GGA-PBEsol gives Al3P2As (Pmm2) (+1.2% shear strain between [001] and [100]) an electron effective mass of 0.30 m_e. PET-OMat-S (machine-learned potential) predicts that PbCdSeTe (R3m) (remark: without LO-TO splitting) has a highest optical phonon frequency at Γ of 127 cm^-1. r²SCAN predicts that TiMoRu3Co3 (P4mm) (at 4 GPa) has a lattice parameter along the a axis of 3.683 Å, a length of lattice vector c of 7.376 Å, a mass density of 10.36 g/cm^3, a mean distance to the closest neighbouring atom of 2.543 Å, a distance from cobalt to the closest atom in its first coordination shell of 2.497 Å and a longest Co–neighbour distance in the first coordination sphere of 2.605 Å. rev-vdW-DF2 gives GaB5N4P2 (Amm2, No. 38) a volume of 12.2 Å^3/atom.